Simulation summary

B3LYP-D4/C-PCM with no outer waters run on aqueous-phase [TeOF3(OH)2]−, oct., spin mult. 1 finished: distance from the most positive H to its bonded O atom = 0.975 Å, vibrational zero-point energy = 93.0 kJ/mol, coordination number of the Te center = 6
r²SCAN run on monoclinic HfO2 in P21/c, H–F defect pair (H_{i}–F_{O}), on O bonded to 3 Hf at 2.08 Å on average, magnetization 1 μB per cell at charge -1 and 0 μB per cell at charge -2, not the lowest-energy form at charge -2 (remark: one charge is never the lowest (negative U); one charge would lose its carrier to a band; the host also self-traps holes; such energies were too low in their lab check) finished: vertical luminescence energy for valence-band hole capture, initial defect charge -2 = 4.23 eV
rev-vdW-DF2 run on elementary step cyclo[C(CHCH)CCHCHCHCH]* → cyclo[C(CHCH)CCCHCHCH]* + H* on the Mo(321) surface finished: C-H separation at the saddle point for the dissociating bond = 1.44 Å, TS imaginary mode frequency with a frozen slab (absolute value) = 822 1/cm, q_Bader(ads) at the TS = -2.39 e, zero-point energy correction to the forward activation energy = -0.11 eV
GGA-PBEsol run on C in Fd-3m, under a constant hydrostatic pressure of 4 GPa, in shear on (111) along [11-2], other stresses relaxed, stress and strain counted from the hydrostatic state finished: Cauchy shear stress τ under 21% shear deformation = 79.9 GPa, Cauchy shear stress τ under 24.5% shear deformation = 86.1 GPa, Cauchy shear stress τ under 28% shear deformation = 90.6 GPa, Cauchy shear stress τ under 31.5% shear deformation = 93.5 GPa, Cauchy shear stress τ under 35% shear deformation = 90.3 GPa
rev-vdW-DF2 run on SiH3N(CH3)2(ads) → N(CH3)2(ads) + SiH3(ads) on PtSi(011) with Si termination, axes b < a < c (remark: not checked against measurements) finished: surface reaction energy ΔE, each adsorbate in its own cell = -0.66 eV
RPBE//PBE0-D3(BJ) run on gas-phase reaction Zr(CH3O)(MeCp)2(CH3) → Zr(HCHO)(MeCp)2 + CH4 (remark: the same calculation in ωB97M-V missed its lab check on main-group barriers) finished: ΔH‡(298 K), single step = 127.2 kJ/mol
ωB97M-V/SMD//B3LYP-D4 with no outer waters run on aqueous [Cr(HO2)(OH)(H2O)4]⁺, octahedral, quartet, ligand bound by 1 O, protonated at O; ligand, in any protonation state: peroxide finished: E(HOMO) = -9.075 eV, orbital energy of the possibly diffuse LUMO = 0.460 eV, implicit solvation energy = -404.5 kJ/mol, magnitude of the dipole moment with the center of mass as origin = 12.56 D
optB88-vdW//rev-vdW-DF2 run on Cl transfer from adsorbed SiClF to the Si/Ti-terminated C54-TiSi2(131) surface (unit cell with a < b < c) to give SiF* and Cl* (remark: not checked against measurements) finished: surface reaction energy ΔE, each adsorbate in its own cell = -0.45 eV
r2SCAN + T-matrix and Boltzmann transport run on BN in F-43m, H on the N site, charge state -2, off-site H (interstitial–vacancy-like), free-carrier scattering neglected, defect concentration 1×10²⁰ cm⁻³ (remark: this method missed its lab check on dopants that give free carriers; the defect's scattering is probably a little low) finished: average phonon-defect scattering rate at 3 THz due to force-constant changes only = 0.50 ns⁻¹, average phonon-defect scattering rate at 4 THz due to force-constant changes only = 1.9 ns⁻¹, average phonon-defect scattering rate at 6 THz due to force-constant changes only = 120 ns⁻¹, average phonon-defect scattering rate at 8 THz due to force-constant changes only = 45 ns⁻¹, average phonon-defect scattering rate at 12 THz due to force-constant changes only = 160 ns⁻¹, average phonon-defect scattering rate at 16 THz due to force-constant changes only = 150 ns⁻¹
transition-state theory on optB88-vdW//r2SCAN+rVV10 run on clean ruthenium (0001) surface, (cyclopentadienyl)tris(dimethylamido)hafnium adsorbed on a full inhibitor layer of (dimethylamino)trimethylsilane (bound by SiMe3(NMe2) → SiC5H14N* + ½ H2; 1.9 per nm²), less one molecule per cell,, 1.57 nm² supercell, gas pressure 10 Pa (remark: not checked against measurements; with estimated vibrations) finished: log10 θeq of the intact molecule at 250 °C, neglecting reactions = -0.9
a collision-limit estimate on r2SCAN-D4//PBE0-D3(BJ) run on the gas-phase reaction ZrBr → Zr + Br (remark: not checked against measurements; spin-orbit coupling is treated only roughly; a ground state's spin is unsure) finished: log10(k∞,max/s⁻¹) at 200 °C = -33.3, log10(k∞,max/s⁻¹) at 300 °C = -25.0, log10(k∞,max/s⁻¹) at 400 °C = -19.1
rev-vdW-DF2//r2SCAN+rVV10 run on Si(100)-(2×1):H, one H per surface dimer atom, reaction Si-H* + AlCl3 → Si-AlCl2* + HCl (ligand exchange on a hydrogen-ended surface), lateral cell area of 1.18 nm² (remark: not checked against measurements) finished: activation energy from the adsorbed state = 1.41 eV, transition-state energy relative to the separated reactants = 0.73 eV, Eb,rev referenced to the adsorbed products = 0.38 eV, overall kinetic barrier for reaction and desorption (largest cumulative climb between any state and a later one) = 1.52 eV
r2SCAN + a wind-force scattering model run on PtAl in P213, jump of one host Al atom into a neighboring Al vacancy, 3.02 Å hop along (-0.19, 0.31, 0.5) in fractional coordinates (remark: this method missed its lab check; its sign is often wrong in transition metals) finished: wind effective charge–resistivity product K for current along the hop direction (negative if the atom is pushed with the electrons) = -32 micro-ohm cm
r²SCAN run on ZnO, Li on the Zn site, in the q = -1 charge state finished: d(Li–O) for the 4 closest O atoms = 1.98 Å, stretching force constant between lithium and each of its 4 nearest oxygen atoms = 1.5 eV/Å²
B2GP-PLYP-D3(BJ)//ωB97X-D3(BJ) run on appearance of O⁺ from gaseous MnO2F under electron impact (co-products: MnOF + 2 e⁻) (remark: not checked against measurements; a ground state's spin is unsure; spin-contaminated) finished: thermodynamic energy threshold E_thr at 0 K = 17.63 eV
r²SCAN run on amorphous InGaZnO4 (cooled at 270 K/ps), O atom (bonded to 2 In and 2 Zn; 3.30 Å from the defect) at an O vacancy holding one H (charge +1; as H on metal; the missing O was bonded to 2 In, 1 Ga and 1 Zn; nearest metals Ga at 1.8 Å, Zn at 2.2 Å, In at 2.6 Å, In at 2.8 Å and Ga at 3.3 Å) (remark: such values missed their lab check; a learned potential made the glass) finished: nuclear quadrupole coupling constant C_Q of ¹⁷O = -4.70 MHz, electric-field-gradient (EFG) asymmetry η = 0.11
HISS run on alpha-Al2O3, interstitial Ir atom, μ_tot(q = 0) = 1 μB, μ_tot(q = -1) = 0 μB, q = 0 in a metastable atomic configuration (remark: one charge is never the lowest (negative U); such values missed their lab check) finished: vertical optical emission energy, conduction band to defect, charge 0 before capture = 1.86 eV, Franck-Condon photoionization energy for electron release from charge -1 = 5.45 eV, vertical luminescence energy for valence-band hole capture, initial defect charge -1 = 4.00 eV, vertical photoionization energy for hole emission from charge state 0 = 7.59 eV
PBEsol ΔSCF on r2SCAN+rVV10 geometries run on (0001) face of beta-Si3N4 bearing 6.0 OH and 6.0 NH species per square nanometre, N atom (in C8H25HfN4; bonded to H, 2 C and Hf; donating an H bond to O) of reacted Hf(NMe2)4 (turned into C8H25HfN4 (with H from the slab, on O)), 0.67 nm⁻² coverage (remark: its lab check passed, but had no case like this; the surface is metastable, as it has a lower form; other products may be lower) finished: N 1s core-level binding energy (CLBE, from the surface's pre-adsorption vacuum level, aligned to one measured peak) = 405.77 eV, nitrogen 1s core-electron binding energy shift (ΔCEBE) from the same level in the substrate = 2.86 eV
B2GP-PLYP-D3(BJ)//ωB97X-D3(BJ) run on dissociative electron attachment to gas-phase MoCl2(CO)3 yielding Cl⁻ and MoCl(CO)3 (remark: not checked against measurements; a ground state's spin is unsure) finished: thermodynamic energy threshold E_thr at 0 K = -0.46 eV
CCSD(T)//ωB97X-D3(BJ) run on gas-phase DEA channel Mo(CO)2(NO) + e⁻ → Mo(CO)2⁻ + NO (remark: not checked against measurements; some of this molecule's thresholds have a large triples correction; spin-contaminated) finished: thermodynamic energy threshold E_thr at 0 K = 1.39 eV
HSE run on interstitial H near the interface of amorphous Al2O3 on amorphous In3GaZn2O8, 2.8 Å into the amorphous In3GaZn2O8 from interface 1, bonded to 1 O at charge +1, bonded to 1 In + 1 Zn at charge -1 (remark: one site in one model; one charge is only metastable; the glass itself may hold the carrier; its depth differs with its charge; this method missed its lab check) finished: (+1/-1) charge transition level above the VBM of amorphous In3GaZn2O8 = 3.14 eV, (+1/-1) charge transition level below the CBM of amorphous In3GaZn2O8 = -0.87 eV, (+1/-1) charge transition level above the VBM of amorphous Al2O3 = 2.98 eV, (+1/-1) charge transition level below the CBM of amorphous Al2O3 = 2.45 eV
HSE06-D3(BJ)//r2SCAN+rVV10 run on α-cristobalite SiO2(101) surface with 4.9 single silanol groups/nm², reaction O-H* + SiH2(NEt2)2 → O-SiH(NEt2)2* + H2 (first ligand exchange), lateral cell size 1.63 nm² finished: lowest unoccupied eigenvalue of the final-state slab (E_vac = 0, any gas-phase product removed) = -0.87 eV
HSE06 + Boltzmann transport with a constant mean free path run on ordered Mg0.625Hg0.375 in P63/mcm, r2SCAN-relaxed structure (remark: the same calculation in r2SCAN missed its lab check) finished: ordinary Hall effect (OHE) coefficient in a weak a-axis magnetic field at 295 K (negative for electrons) = 4.89 ×10⁻¹⁰ m³/C, low-field ordinary Hall coefficient RH at 295 K for B ∥ c = 3.69 ×10⁻¹⁰ m³/C, 295 K ordinary Hall coeff. (low field, avg. over directions, − for electrons, + for holes) = 4.49 ×10⁻¹⁰ m³/C
transition-state theory on ωB97M(2)//PBE0-D3(BJ) run on the gas-phase reaction Ru(allyl)2(CO)2 + H2 → Ru(allyl)H(CO)2 + propene (remark: not checked against measurements; oxidative addition wasn't searched) finished: lg(k′/s⁻¹) at 200 °C and 100 Pa coreactant partial pressure, pseudo-first-order = -9.2, lg(k′/s⁻¹) at 300 °C and 100 Pa coreactant partial pressure, pseudo-first-order = -6.8, lg(k′/s⁻¹) at 400 °C and 100 Pa coreactant partial pressure, pseudo-first-order = -5.1
RPBE ΔSCF on r2SCAN+rVV10 geometries run on bare Ir(111), C atom (bonded to H and 2 C, and to Ir of the surface; one of 2 alike) of intact adsorbed pyrrole, coverage 0.98 per nm² (remark: its lab check passed, but had no case like this) finished: C 1s binding energy (referenced to the Fermi level, calibrated to one measured line) = 284.57 eV
r2SCAN+rVV10//rev-vdW-DF2 run on the reaction Al(N(CH3)2)F2* → Al(N(CH3)2)F* + F* on Al-terminated Al3Ta(110) (remark: this method puts whole depositions too far uphill) finished: surface reaction energy ΔE, each adsorbate in its own cell = 0.89 eV
B2GP-PLYP-D3(BJ)//ωB97X-D3(BJ) run on gas-phase dissociative ionization e⁻ + Zr(MeCp) → Zr⁺ + MeCp + 2 e⁻ (remark: not checked against measurements; a ground state's spin is unsure; an electronic state is unsure; an atom's spin-orbit lowering may be too small) finished: thermodynamic energy threshold E_thr at 0 K = 10.42 eV
dielectric-dependent range-separated hybrid r2SCAN run on a vacancy of Hf in free-standing monolayer 1T-HfSe2 (remark: a charge is only barely stable) finished: q at EF = E_VBM + Eg/2 = 0.00 e, upper limit of the stable charge-state range = 2 e, minimum stable charge state = -2 e
ωB97M-V/SMD//B3LYP-D4 run on second transition state in the aqueous cleavage of the Si-H bond of Si(SiH3)2(OH)-H (a cluster model of silicon) by OH⁻, 3 further explicit waters, etchant at 1 mol/L, associative path; at this point: Si-H breaks and 2 H transfers finished: Si-H Wiberg bond order (bond to the leaving group) = 0.09, IAO charge on the central Si atom = 1.05 e, leaving H atom charge (IAO) = -0.42 e
rev-vdW-DF2 run on AlBr2I adsorbate on γ-phase TiAl(110) with Al termination (remark: this method missed its lab check) finished: adsorption energy (negative values indicate binding) = -2.19 eV, formation energy relative to Al(s), HBr(g), HI(g) and H2(g) = -5.09 eV
HSE run on rhombohedral LiNbO3 in R3c, S on the O site, Δμi = 0 for all elements, relative to the elemental phases (remark: an unsure finite-size correction; not checked against measurements) finished: defect formation energy ΔHD,q (q = +6, EF = EV) = -11.74 eV
PBEsol + Boltzmann transport with a constant mean free path run on YRh3B2 in P6/mmm, r2SCAN-relaxed structure (remark: the same calculation in r2SCAN missed its lab check; so anisotropic that a polycrystal's value can lie far from the mean) finished: nH(295 K) from the magnitude of the mean Hall coefficient = 7.38 ×10²² cm⁻³, μ_Hall/ℓ (T = 295 K, MFP ℓ in nm) = 0.676 cm2/V·s